Crystal & Symmetry & System & Functional & Remark & Result \\
\hline
aluminum nitride & F-43m, cubic & Sn on Al's site at the intrinsic stacking fault on (111), charge +1, relative to its site in the bulk on the polar fault's lower-energy side & HSE06 on r²SCAN geometries (VASP) & not checked against measurements; uncertain by about 0.02 eV from the potential step across the fault & site energy at 0.3 Å from the fault center toward the cation face (hexagonal stacking) 0.373 eV; E_site (hexagonal stacking, 2.2 Å from the fault midplane toward the anion face) 0.509 eV; E_site at d = 2.8 Å from the fault center (cation-face side, cubic layer) 0.113 eV \\
gallium phosphide & F-43m, cubic & B on Ga's site at the coherent twin boundary on (111), a rotation twin, charge 0, relative to its site in the bulk & r²SCAN (VASP) & not checked against measurements & E_site (hexagonal stacking, 1.2 Å from the fault midplane toward the anion face) 0.057 eV; E_site at d = 2.0 Å from the fault center (cation-face side, cubic layer) -0.007 eV; segregation energy E_seg (negative if favorable) in locally cubic stacking, 4.3 Å from the fault center on the anion-face side 0.009 eV; E_site at d = 5.1 Å from the fault center (cation-face side, cubic layer) -0.001 eV; segregation energy E_seg (negative if favorable) in locally cubic stacking, 7.5 Å from the fault center on the anion-face side 0.001 eV \\
silver & Fm-3m, cubic & Hf on Ag's site at the coherent twin boundary on (111), relative to its site in the bulk & r²SCAN (VASP) & not checked against measurements & E_seg (hexagonal stacking, 0.0 Å from the fault midplane) 0.025 eV; site energy at 2.4 Å from the fault center (cubic stacking) -0.003 eV; site energy at 4.8 Å from the fault center (cubic stacking) 0.002 eV \\
scandium trialuminide & Pm-3m, cubic & Ta on Sc's site at the antiphase boundary on (111), with a shift of 1/2[1-10], relative to its site in the bulk & PBEsol on rescaled r²SCAN geometries (VASP) & not checked against measurements; the reference site may not be converged & E_seg (1.2 Å from the fault midplane, coordinated by 11 Al + 1 Sc) -0.467 eV; site energy at 3.5 Å from the fault center with 12 Al neighbors -0.093 eV \\